a learned potential, in random cells that it relaxed and DFT didn't run on Nb3Co3Ni17P6 [R3m], pair: Co Ni finished: MLFF-predicted energy of ordering for MLFF-relaxed structures not relaxed in DFT = 15 meV/atom